Calculated properties

With HSEsol, we obtain for rhombohedral IrV3Zr2 [R-3m, no. 166] a theoretical band-gap energy of 0.00 eV.
Calculations on the (100) surface of Zr2RhAu6 [C2/m] (12.0 Å film) with HSE12s yield a theoretical band-gap energy of 0.00 eV.
Calculations on the tetragonal AuPd2Y2(100) surface [P4/mbm, no. 127] (slab thickness = 3.7 Å) with DFT-HSE06 yield a theoretical band-gap energy of 0.00 eV.
With DFT-PBEsol, we obtain for the (100) surface of Pt4Ni3Sn [I4/mmm] (3.9 Å film) a theoretical band-gap energy of 0.00 eV.
With WC, we obtain for the orthorhombic PtY2(001) surface [Pnma, no. 62] (slab thickness = 17.4 Å) a theoretical band-gap energy of 0.00 eV.
With HSE12s, we obtain for monoclinic Mn2O8Sn3 [C2/m, no. 12] a theoretical band-gap energy of 2.62 eV.
Calculations on tetragonal MgN4Si2Zn [I-4, no. 82] with GW (G0W0@r2SCAN) yield a theoretical band-gap energy of 4.76 eV.
With DFT-HSE06, we obtain for orthorhombic Br10RbS2Ta2Tl3 [Pmm2, no. 25] a theoretical band-gap energy of 2.63 eV.
Calculations on monoclinic Bi5S2SbTe7 [Cm, no. 8] with rVV10 yield a theoretical band-gap energy of 0.39 eV.
With DFT-r2SCAN, we obtain for the orthorhombic SiTiW(100) surface [Pnma, no. 62] (slab thickness = 10.0 Å) a theoretical band-gap energy of 0.00 eV.
Calculations on the tetragonal Co3Ni2Pd(101) surface [P4/mmm, no. 123] (slab thickness = 9.8 Å) with DFT-HSE06 yield a theoretical band-gap energy of 0.00 eV.
With DFT-HSE06, we obtain for the (010) surface of Sr2LuNbO6 [P21/c] (8.7 Å film) a theoretical band-gap energy of 4.47 eV.
With DFT-HSE06, we obtain for tetragonal IrLa2Pd [P4/mmm, no. 123] a theoretical band-gap energy of 0.00 eV.
With DFT (LDA), we obtain for monoclinic O3SrTc [C2/m, no. 12] a theoretical band-gap energy of 0.37 eV.
Calculations on a freestanding sheet of orthorhombic AuInTe2 [Pccm, no. 49] (2 ML) with HISS yield a theoretical band-gap energy of 2.10 eV.
Calculations on the orthorhombic GeIn4S3(100) surface [Pmmn, no. 59] (slab thickness = 5.5 Å) with HISS yield a theoretical band-gap energy of 1.22 eV.
With DFT-HSE06, we obtain for rhombohedral LuPo2Rb [R-3m, no. 166] a theoretical band-gap energy of 1.84 eV.
Calculations on the (110) surface of Ba4GeBr4 [C2/m] (13.5 Å film) with HISS+SOC yield a theoretical band-gap energy of 1.02 eV.
Calculations on the tetragonal Cl3CsSr(100) surface [P4/mbm, no. 127] (slab thickness = 15.5 Å) with DFT-PBEsol yield a theoretical band-gap energy of 4.71 eV.
With DFT-HSE06, we obtain for the (001) surface of Rh8Sn [I4/mmm] (3.8 Å film) a theoretical band-gap energy of 0.00 eV.
Calculations on the monoclinic ordered Mg0.5Hg0.5S(010) surface [Cm, no. 8] (slab thickness = 10.3 Å) with DFT-HSE06 yield a theoretical band-gap energy of 2.62 eV.
Calculations on monoclinic CuNiZr2 [P2_1/m, no. 11] with HSEsol+SOC yield a theoretical band-gap energy of 0.00 eV.
With DFT-r2SCAN, we obtain for the rhombohedral CaMgSc2Zn4(10-10) surface [R-3m, no. 166] (slab thickness = 5.4 Å) a theoretical band-gap energy of 0.00 eV.
With DFT-HSE06, we obtain for the orthorhombic NiPt2Si3Ti3(100) surface [Imm2, no. 44] (slab thickness = 8.1 Å) a theoretical band-gap energy of 0.25 eV.